DFT results

formula & case & method & remark & log10 of the reaction probability per collision from the gas (300 °C, if the layer doesn't block it) \\
\hline
the reaction NH3* → NH2* + H* on Rh(211) precovered with 1.7 (Cp) per nm² & 1.78 nm² cell & harmonic transition-state theory on optB88-vdW//rev-vdW-DF2 & the same calculation in rev-vdW-DF2 missed its lab check on clean surfaces' barriers; the search may have missed a lower arrangement of the layer; any barrier to entering the layer is left out & -1.1 \\
NH$_3$* dissociation into NH$_2$* + H* on the Mo(110) surface at an acac coverage of 2.3 nm⁻² & 1.75 nm² cell, acac: acetylacetonate & harmonic transition-state theory on optB88-vdW//rev-vdW-DF2 & the same calculation in rev-vdW-DF2 missed its lab check on clean surfaces' barriers; the layer has a lower arrangement that the search missed; any barrier to entering the layer is left out & -1.9 \\
(CH3)2NNH2(ads) → N(CH3)2(ads) + NH2(ads) on O-covered Ru(0001), initial O coverage 9.8 atoms nm⁻² & 1.02 nm² cell & harmonic transition-state theory on optB88-vdW//rev-vdW-DF2 & the same calculation in rev-vdW-DF2 missed its lab check on clean surfaces' barriers; any barrier to entering the layer is left out; may be too fast, as any rise to the separated fragments isn't counted & 0.0 \\
splitting of surface-bound HCOOH into surface-bound HCOO and one hydrogen adatom on iridium (111) precovered with methylcyclopentadienyl at an areal density of 1.9 nm⁻² & 1.61 nm² cell & harmonic transition-state theory on optB88-vdW//rev-vdW-DF2 & the same calculation in rev-vdW-DF2 missed its lab check on clean surfaces' barriers; any barrier to entering the layer is left out & 0.0 \\
the reaction Al(N(CH3)2)3* → Al(N(CH3)2)2* + N(CH3)2* on Al-terminated θ-CuAl2(001) precovered with 2.2 acac per nm² & 1.83 nm² cell, acac: acetylacetonate & harmonic transition-state theory on optB88-vdW//rev-vdW-DF2 & the same calculation in rev-vdW-DF2 missed its lab check on clean surfaces' barriers; the layer has a lower arrangement that the search missed; the surface itself rearranges; the layer rearranges into a higher form than its reference, and a lower one may exist; may be too fast, as any rise to the separated fragments isn't counted & -7.6 \\
Si$_2$Cl$_6$* → SiCl$_2$SiCl$_3$* + Cl* on Si-terminated tetragonal MoSi$_2$(112) with 6.5 Cl/nm² preadsorbed & 1.24 nm² cell & harmonic transition-state theory on r2SCAN+rVV10//rev-vdW-DF2 & the same calculation in rev-vdW-DF2 missed its lab check on clean surfaces' barriers; the saddle has no imaginary mode on a rigid slab; the surface itself rearranges; the layer rearranges into a higher form than its reference, and a lower one may exist; may include a further rebuilding of the surface; the barrier may be too low, as DFT didn't follow the whole path; may be too fast, as any rise to the separated fragments isn't counted & -14.9 \\